| compound | case | functional | length of the Sb–C bond [Å] | shortest Sb(adsorbate)–Cu(surface) bond length [Å] | max. Sb-Cu bond length (adsorbate-substrate) [Å] | vertical distance above the highest heavy atom of the adsorbate-free surface [Å] |
|---|---|---|---|---|---|---|
| bare Cu(111) slab | Sb atom (bonded to 3 C, and to 3 Cu of the surface) of intact adsorbed SbMe3, adsorption density 1.14 nm⁻² | r²SCAN+rVV10 | 2.15 | 2.72 | 2.76 | 2.3 |